Computed values

Compound & System & Method & Remark & Total Bader charge of the ligands [e] & Outward displacement of the In atom [Å] & Number of the In atom's remaining bonds to the surface \\
\hline
clean In₂O₃(111) surface of the bixbyite phase & top In atom (originally bonded to 5 O) carrying 1 SCH3 (the surface has 1 H on its O atoms), 1.78 nm² slab cell & r2SCAN+rVV10 & a state may be metastable & -0.43 & 0.02 & 4 \\